DFT results

| Formula | Symmetry | Functional | Result |
|---|---|---|---|
| ScMgRh4Al2 | P4/mmm | r2SCAN meta-GGA | Sc 3d orbital occupancy per atom 1.8; E_F-referenced center of mass of the occupied Sc 3d partial DOS -2.81 eV; Rh 4d orbital occupancy per atom 8.5; E_F-referenced center of mass of the occupied Rh 4d partial DOS -2.58 eV; Al 3p orbital occupancy per atom 2.2; E_F-referenced center of mass of the occupied Al 3p partial DOS -3.41 eV |
| Ba3Ag4In4 | Immm | r2SCAN meta-GGA | ρλ along the worst axis 31.6 ×10⁻¹⁶ Ω m² |
| NH4CN7 | P21 | r²SCAN+rVV10 | effective hole mass parallel to a 4.2 m₀; hole effective mass perpendicular to the ab plane 32 m₀ |
| ZrPd3 | Pm-3m | r2SCAN meta-GGA | CIELAB lightness L* 84; CIE 1976 a* coordinate -1; yellowness (b*) -5; CIELAB chroma 5 |